r2SCAN ΔSCF run on zinc-blende ZnSe (space group F-43m), Cl on Se's site next to In on Zn's site, charge 0, atom: Cl with 3 Zn at 2.37 to 3.02 Å and 1 In at 2.94 Å, part of the defect (remark: such values missed their lab check, which had only other elements) finished: Cl 2p core-level shift with respect to Cl_Se in the +1 charge state = -1.17 eV, initial-state contribution to the Cl 2p core-level shift relative to substitutional Cl on the Se site in charge state +1 = -1.23 eV, final-state component of the Cl 2p CLS (vs. Cl_Se with q = +1) = 0.06 eV